Calculated properties

Compound & Case & Theory & Shortest H–Mo interatomic distance [Å] & Bader partial charge on the H solute [e] & Voronoi volume of the H solute [Å³] \\
\hline
interstitial hydrogen in the asymmetric Σ75 52.2° grain boundary (3 -4 0)/(2 -11 10) of body-centred cubic molybdenum & site no. 66 of 210 in order of increasing energy from a machine-learning potential, 0.67 solutes per nm² & DFT-r2SCAN & 1.92 & -0.50 & 9.2 \\